DFT results

## gas-phase reaction Ir(Me-amd)(CO)2 + HI → IrI(CO)2 + HMe-amd, HMe-amd: N,N'-dimethylacetamidine, Me-amd: N,N'-dimethylacetamidinate
ωB97X-D3(BJ) results
Ir–I internuclear separation for the new bond in the first-listed product: 2.52 Å
Mayer's bond order for the new iridium-iodine bond in the first-listed product: 1.04
Ir Hirshfeld charge (first product): 0.05 e
H-N bond length in the second product (bond formed by the reaction): 1.00 Å
Mayer bond order between the newly bonded H and N atoms in the second product: 0.97